DFT results

scalar-relativistic Hartree-Fock run on isolated neutral Ru–Pt diatomic system, CM-frame energies, classical scattering off the repulsive wall of the lowest electronic state found (remark: not checked against measurements) finished: diffusion cross-section Q⁽¹⁾ at E = 100 eV = 5.04 Å², diffusion cross-section Q⁽¹⁾ at E = 300 eV = 3.37 Å², diffusion cross-section Q⁽¹⁾ at E = 1000 eV = 2.02 Å², diffusion cross-section Q⁽¹⁾ at E = 3000 eV = 1.14 Å²
r2SCAN+rVV10 run on alpha-stannous oxide (space group P4/nmm, #129), point defect Be(Sn) finished: beryllium Bader net charge at a total defect charge of 0 = 1.75 e